tetragonal Fe₆AlGe (P4/mmm) / r²SCAN / shear elastic modulus 66 GPa / E 175 GPa
monoclinic KYHfTiO₆ (P2₁/c) / r²SCAN+rVV10 / enthalpy of formation -3.49 eV atom⁻¹
orthorhombic La₂InAlO₆ (Cmc2₁) / r²SCAN+rVV10 / shear elastic modulus 39 GPa / E 105 GPa
orthorhombic KHf₄Si₆Te₂ (Cmmm) / r²SCAN+rVV10 / atomic volume 19.8 Å³ per atom
cubic LiHfCu₄ (F-43m) / r²SCAN / shear elastic modulus 56 GPa / E 147 GPa
orthorhombic RhPdAuIn₂ (Cmmm), (511) face / r²SCAN (remark: on (511), next to Rh) / kinetic barrier to dissociation of surface-bound H₂ with the r2SCAN meta-GGA 0.03 eV / transition-state energy ETS for dissociative adsorption of H₂ (r²SCAN) -0.52 eV
orthorhombic SrCaTi₂O₆ (Cmcm) / r²SCAN / mass per unit volume 4.59 g/cm³ / E_coh 6.46 eV atom⁻¹
cubic Sc₇HfAg₄Ga₄ (P-43m) / r²SCAN / enthalpy of formation -0.45 eV atom⁻¹